DFT results

Within r²SCAN, Mn2Pd6Cu (Immm) (remark: 71% if the elements aren't told apart) is found to have a share of the equilibrium shape on its main form of face of 40.3 %. Within r²SCAN, HfVMo (Imma) (remark: 79% if the elements aren't told apart) is found to have a share of the equilibrium shape on its main form of face of 30 %. InGa₃O₆ (Cm) was studied in r²SCAN, where its share of the equilibrium shape on its main form of face equals 47 %. Co4Ir5 (Immm) was studied in r²SCAN (remark: 73% if the elements aren't told apart), where its share of the equilibrium shape on its main form of face equals 39 %. CaY₅Bi₆ (C2/m) was studied in r2SCAN+rVV10 (remark: 100% if the elements aren't told apart), where its share of the equilibrium shape on its main form of face equals 66 %. Mn5Co3 (Cmmm) was studied in r2SCAN+rVV10 (remark: 44% if the elements aren't told apart), where its share of the equilibrium shape on its main form of face equals 28 %. FeCo₄Al (C2/m) was studied in r²SCAN (remark: 76% if the elements aren't told apart), where its share of the equilibrium shape on its main form of face equals 27 %. ScPt₂In₂ (Pmmn) was studied in r2SCAN+rVV10 (remark: 26% if the elements aren't told apart), where its share of the equilibrium shape on its main form of face equals 20 %. Zr₂CrFe₃ (Amm2) was studied in r²SCAN (remark: 34% if the elements aren't told apart), where its share of the equilibrium shape on its main form of face equals 22 %. Within r²SCAN, Sc₅AsSe₄ (Immm) (remark: 100% if the elements aren't told apart) is found to have a share of the equilibrium shape on its main form of face of 67 %. Nd₅ErS₈ (I-4) was studied in r2SCAN+rVV10 (remark: 71% if the elements aren't told apart), where its share of the equilibrium shape on its main form of face equals 25 %. Within r²SCAN, TiNb₆Mo₃ (P2₁/m) (remark: 64% if the elements aren't told apart) is found to have a share of the equilibrium shape on its main form of face of 21 %.